Computed values

formula & symmetry & theory & average electron effective mass [m_0] \\
\hline
AgBiCoF6 & P-31c & r²SCAN+U & 1.40 \\
CsLiPuCl6 & P-31c, #163 & r²SCAN+rVV10 & 47.00 \\
Na2Hg2IrO6 & C2/m, #12 & r2SCAN & 13.00 \\
CAs2O5 & P1, #1 & r²SCAN+rVV10 & 2.60 \\
KAuZrS3 & P21/m & r2SCAN & 1.00 \\
KAg2AsCl6 & R3, #146 & r²SCAN+rVV10 & 1.60 \\
ZnSnSbAs & R3m, #160 & r²SCAN+rVV10 & 0.17 \\
LiCuBr2 & I-42d & r2SCAN & 0.34 \\
Sr3Al2N4 & C2/c, #15 & r2SCAN & 1.20 \\
Ag2CrO4 & Fddd, #70 & r2SCAN & 1.20 \\
SiS2 & P21/c, #14 & r²SCAN+rVV10 & 0.72 \\
AgTeOF3 & P42/n, #86 & r2SCAN & 3.80 \\
spinel CoFe2O4 & Fd-3m, #227 & r²SCAN+U & 1.60 \\
Cs3CaSn2Br9 & P-3m1, #164 & r²SCAN+rVV10 & 0.49 \\
Ag2V2O7 & C2/c, #15 & r2SCAN & 1.60 \\
InAsO4 & Cmcm & r2SCAN & 0.31 \\
K4(H2P2O7)2·H2O & C2/c, #15 & r2SCAN & 0.54 \\
Ti2O3 & Immm, #71 & r²SCAN+U & 2.30 \\
CeTiV2O6 & P1, #1 & r²SCAN+U & 21.00 \\
La2(SeO4)3 & C2/c, #15 & r2SCAN & 1.70 \\
Sr2PbNiO5 & Cmc21 & r²SCAN+U & 0.42 \\
La8Cu7O19 & C2/c, #15 & r2SCAN & 6.10 \\
stannite CuZn2InS4 & I-42m & r2SCAN & 0.18 \\
GeS & Imm2, #44 & r²SCAN+rVV10 & 0.29 \\
Mg2SiS4 & I-42m, #121 & r2SCAN & 0.85 \\
CdInBr2F & P21/m & r²SCAN+rVV10 & 0.46 \\
ordered Rb1.5Na0.5S & Ibam, #72 & r²SCAN+rVV10 & 0.34 \\
MoO3 & Pc, #7 & r²SCAN+rVV10 & 1.10 \\
MgTeO4 & Cmmm, #65 & r2SCAN & 0.33 \\
AcSCl & P21/c, #14 & r²SCAN+rVV10 & 1.90 \\
Cs6CaF8 & R-3, #148 & r2SCAN & 0.61 \\
Rb4Mg3Cl10 & I4/mmm, #139 & r²SCAN+rVV10 & 0.45 \\